In the lab, LaLuO3 (Pnma) shows an optical gap of 5.6 eV (perovskite). Within DFT (LDA), orthorhombic lanthanum lutetium oxide is found to have a computed energy gap of 4.11 eV. Within MACE-MPA-0 (machine-learned potential), Cd substituting for Cr in TaCr2 [Fd-3m] (1 in 16) is found to have a ΔE_sub of 2.44 eV. MgGa3 [Pm-3m] was studied in hybrid DFT (HSE06) (remark: doubtful: it includes the strain energy of another functional's geometry), where its E_form equals -0.06 eV/atom. Within hybrid DFT (HSE06), a (0 1 0)-oriented surface of dicopper trioxide [Fdd2] (14.9 Å film) is found to have a surface energy σ of 1.30 J/m2. Within PET-OMat-S (machine-learned potential), a (1 0 0)-oriented surface of U2Pd2Sn [P4/mbm] (7.4 Å film) is found to have a surface energy σ of 1.25 J/m2. A (0 1 0)-oriented surface of double perovskite La2ZnIrO6 (11.5 Å film) was studied in r2SCAN+D3(BJ), where its surface energy σ equals 1.62 J/m2. Within TM, Cu_Ni in Ba3CaNi [R-3m] (1 in 7) is found to have a density of electronic states g(E) within roughly 0.4 eV on either side of the Fermi level of 0.952 states/eV per atom. Ta_W in VWRhPt [Pmmm] (1 in 8) was studied in DFT (r2SCAN), where its density of electronic states g(E) within roughly 0.4 eV on either side of the Fermi level equals 0.608 states/eV per atom. Within CAM-B3LYP, Cu_Mg (site 2 of 3) in Mg5Zn3O8 [R-3m] (20% Cu) is found to have a computed largest eigenvalue gap in the neighborhood of the Fermi level of 6.670 eV, a computed HOMO-LUMO energy gap ΔEHL of 6.670 eV, a total spin moment per cell of 1 Bohr magnetons and a maximum atom-resolved spin moment of 0.742 Bohr magnetons. Within PBEsol+DMFT, Ba3Ni2RuIr3As6 [F222] is found to have a computed energy gap of 0.00 eV. Neutral V_Ti (next to 3 C and 2 N) in Ti8C3N4 [C2/m] (30-atom cell, from the pure elements) was studied in OFR2 (remark: doubtful: it includes the strain energy of another functional's geometry), where its formation energy E_f equals 5.27 eV. W3B2 [P4/mbm] was studied in HISS, where its density of electronic states g(E) within roughly 0.4 eV on either side of the Fermi level equals 0.336 states/eV per atom.